Calculated properties

Crystal  Symmetry  System  Method  Remark  Result  expt.
orthorhombic Au₅Ag₇  #25  Auᵢ×, Ag-rich case, periodic cell with 36 atoms  DFT (LDA)  doubtful: it includes the strain energy of another functional's geometry  formation energy 2.46 eV  -
SrCa3Ge2  Pmc21  (110) surface, 8.5 Å film  r2SCAN+D3(BJ)-ATM  -  ionization energy 2.48 eV  -
Mo2S2SeTe  P-6m2  neutral Se vacancy, 36-atom cell  r2SCAN+rVV10  -  net spin moment of the cell 0.035 μB; largest spin moment on one atom 0.010 μB  -
UCu2P2  P-3m1  (11-20) surface, 5.8 Å film  DFT-PBEsol  -  spin polarisation near the Fermi level 96.21 %  -
tetragonal FeCoN₂  #115  -  DFT-PBEsol  -  density of states within about 0.4 eV of the Fermi level 0.604 states/eV per atom; energy of mixing from CoN and FeN in the F-43m structure -23.18 meV/atom  -
monoclinic In₃Au₆BiSb₂  #8  -  DFT-PBEsol  -  formation energy -0.08 eV/atom  -
orthorhombic Ni₂Si (dinickel silicide)  #59  (010) surface plane, slab thickness = 5.6 Å  DFT-PBEsol  -  work function 5.05 eV  Ni2Si (Pnma): work function = 4.94 eV
(110) tetragonal Mg₅Hf₃ surface  #123  slab thickness = 4.4 Å  DFT-r2SCAN  -  density of states within about 0.2 eV of the Fermi level 0.828 states/eV per atom  -
monoclinic Pb₂Ti₄O₉F₂  #12  -  SevenNet-0 (machine-learned potential)  -  volume 12.9 Å³/atom  -
monoclinic Li₂BrI  #8  -  DFT-HSE06  -  calculated widest gap near the Fermi level 5.271 eV; calculated gap between filled and empty levels 5.271 eV  -
tetragonal LaVO4  I41/amd  Ga substituting for V, 1 in 6  DFT-PBEsol  -  net spin moment of the cell 2 μB; largest spin moment on one atom 0.338 μB  -
trigonal ZrNi₆Ge₆  #162  Al_Ge (site 2 of 3), 1 in every 18 substituted  r2SCAN+SOC  -  density of states within about 0.4 eV of the Fermi level 0.611 states/eV per atom  -
CaPd4Au8  C2/m  neutral O interstitial, 26-atom cell  DFT-r2SCAN  -  largest shift of a host atom 0.571 Å  -
WMoSTe3  Cm  As substituting for Te (site 1 of 3), 1 in 12  DFT-HSE06  doubtful  net spin moment of the cell 0.250 μB; largest spin moment on one atom 0.091 μB  -
cubic PtCu₃  #221  Cd_Pt, 1 in every 8 substituted  BEEF-vdW  doubtful  density of states within about 0.4 eV of the Fermi level 0.321 states/eV per atom  -
(010) orthorhombic Ag₃BrI₂ surface  #44  slab thickness = 6.7 Å  DFT-r2SCAN  -  ionization energy 6.06 eV  -